Computed values

Calculations on a (110)-oriented film of Ir2Ti3W (approx. thickness: 9 Å, orientation: {110} (parent cubic basis), substitution: Co for outermost Ir) with GGA-PBEsol yield a N(E) within ~0.2 eV of EF of 1.027 states/eV per atom.
Calculations on MnS4Ti [P2/m] with BEEF-vdW yield a N(E) within ~0.4 eV of EF of 0.281 states/eV per atom, a degree of spin polarisation around EF of -15.06 % and a highest spin moment of any atom of 2.838 Bohr magnetons.
With rVV10, we obtain for a two-dimensional crystal of NiO8Pt3 [R-3m] (2-layer) a hole eff. mass (directional harmonic avg.) of 4.499 m0.
With r²SCAN, we obtain for mercury replacing silver in AgF6K [R-3m] (site fraction 1/4) a net spin magnetization integrated over the cell of 0.998 Bohr magnetons and a highest spin moment of any atom of 0.247 Bohr magnetons.
With HSE, we obtain for the (110) surface of Ti2InGa [P4/mmm] (6.1 Å film) an E_vac − EF of 4.19 eV.
Calculations on scandium replacing yttrium in CrB-type SiY [Cmcm] (site fraction 1/16) with r²SCAN yield a N(E) within ~0.4 eV of EF of 0.492 states/eV per atom.
Calculations on a neutral boron interstitial defect in In5Ir [I4/mcm] (24-atom host supercell, Ir-rich regime) with GGA-PBEsol (remark: doubtful) yield a formation energy E_f of 1.84 eV.
With DFT-LDA, we obtain for AuHf2Ni2 (100) [P4/mbm] (6.9 Å thick film) a N(E) within ~0.2 eV of EF of 0.663 states/eV per atom.
With r2SCAN+D3(BJ), we obtain for CuInRhZr (110) [F-43m] (11.3 Å thick film) an E_vac − EF of 4.04 eV.
Calculations on N3NbTiZr (010) [C2/c] (14.0 Å thick film) with r²SCAN yield a N(E) within ~0.2 eV of EF of 0.399 states/eV per atom.
With GGA-PBEsol, we obtain for Fe substituting for In in wurtzite InN [P63mc] (1 in 18) a substitution energy of 1.12 eV.
With DFT-LDA, we obtain for the (001) surface of CsAuTeSe2 [C2/c] (14.5 Å film) an ionisation energy of 4.92 eV.
With GGA-PBEsol, we obtain for the (11-20) surface of Y3AuZn2 [P-3m1] (10.0 Å film) a N(E) within ~0.2 eV of EF of 0.780 states/eV per atom.
With GGA-PBEsol, we obtain for palladium replacing gold in AuRu2Y5 [Fmmm] (site fraction 1/4) a N(E) within ~0.4 eV of EF of 0.796 states/eV per atom.
Calculations on Hf3N6Sc2Y [C2/m] with r²SCAN yield a ΔHf of -2.05 eV atom⁻¹.
With r²SCAN, we obtain for Zr substituting for Ti in Ti2Zn5Sn [Pbam] (1 in 8) a unit-cell edge length a of 5.661 Å, a unit-cell edge length b of 11.28 Å, a cell length c of 3.953 Å, a ⟨dNN⟩ (dopant site, 12-fold coordination) of 2.865 Å and a change in cell volume per atom of 1.434 %.
Calculations on a neutral Ti vacancy in TiAl2Cl8 [C2/c] (44-atom cell, from the pure elements) with rVV10 yield a formation energy E_f of 0.95 eV.
Calculations on Ni7Si3 [C2/m] with r²SCAN yield a ΔHf of -0.47 eV atom⁻¹.
Calculations on Ga8Ni6Zn (0001) [R-3] (9.7 Å thick film) with GGA-PBEsol yield a surface energy γ of 1.56 J m-2.
With r²SCAN, we obtain for nickel replacing platinum (next to 12 Pt) in Pt7Sn [Fm-3m] (site fraction 1/28) a N(E) within ~0.4 eV of EF of 0.923 states/eV per atom, a degree of spin polarisation around EF of -8.62 % and a highest spin moment of any atom of 1.189 Bohr magnetons.
Calculations on a neutral aluminum monovacancy (site 1 of 6) in Al6NiRu3 [Amm2] (periodic cell with 30 atoms) with HISS (remark: doubtful: the average over energy may be far from the value at the Fermi level itself, and can even change the other way) yield a N(E) within ~0.4 eV of EF of 0.196 states/eV per atom.
With r2SCAN+rVV10, we obtain for phosphorus replacing oxygen (site 2 of 4) in Cu4In3O8Sc [P2/m] (site fraction 1/16) a net spin magnetization integrated over the cell of 1 Bohr magnetons and a highest spin moment of any atom of 0.184 Bohr magnetons.
Calculations on O3SnTa (100) [C2] (5.2 Å thick film) with r²SCAN yield a mean nearest-neighbour (NN) spacing of 1.921 Å, a film thickness (nucleus to nucleus) of 6.598 Å and a shortest interatomic distance of 1.721 Å.
Calculations on a (110)-oriented film of CrTe4Ti2 (~7 Å thick, indexed on the ordered crystal's axes, outermost Te replaced by Se) with HSE (remark: doubtful) yield a highest spin moment of any atom of 3.706 Bohr magnetons.